DFT results

Formula  Functional  Remark  Reaction energy for dissociation at 0 K [eV]
the gas-phase dissociation ZnEtPh⁺ → ZnPh + C2H5⁺  ωB97M-V//ωB97X-D3(BJ)  not checked against measurements  2.45
gas-phase dissociation Ti(NEt2)2⁻ → Ti(NEt2)⁻ + NEt2  ωB97M-V//ωB97X-D3(BJ)  not checked against measurements  3.06
the gas-phase dissociation Ni(PF3)⁻ → Ni⁻ + PF3  ωB97M-V//ωB97X-D3(BJ)  not checked against measurements; unsure, as CCSD(T) disagrees; the double hybrid and the other functionals disagree  0.74
the gas-phase dissociation IrCl(NH2)⁻ → IrCl⁻ + NH2  ωB97M-V//ωB97X-D3(BJ)  not checked against measurements; a ground state's spin is unsure  3.89
gas-phase dissociation SiCl2(OMe2)⁺ → SiCl2 + Me2O⁺  ωB97M-V//ωB97X-D3(BJ)  not checked against measurements  2.62
the gas-phase dissociation WMe4⁻ → WMe3 + CH3⁻  ωB97M-V//ωB97X-D3(BJ)  not checked against measurements  3.09
reaction NbFCl4⁺(g) → NbFCl3⁺(g) + Cl(g)  ωB97M-V//ωB97X-D3(BJ)  not checked against measurements  0.53
gas-phase dissociation Ta(tBu)F4⁻ → Ta(tBu)F3⁻ + F  ωB97M-V//ωB97X-D3(BJ)  not checked against measurements  5.95
the gas-phase dissociation InH2(OSiMe3)⁺ → InH(OSiMe3)⁺ + H  ωB97M-V//ωB97X-D3(BJ)  not checked against measurements  1.05
the gas-phase dissociation RhMe(CO)⁻ → Rh(CO) + CH3⁻  ωB97M-V//ωB97X-D3(BJ)  not checked against measurements  3.47
gas-phase dissociation SiH2(nBu)⁺ → SiH(nBu) + H⁺  ωB97M-V//ωB97X-D3(BJ)  not checked against measurements  9.65
gas-phase dissociation MoCpMe(CO)3⁺ → MoMe(CO)3 + Cp⁺  ωB97M-V//ωB97X-D3(BJ)  not checked against measurements  5.33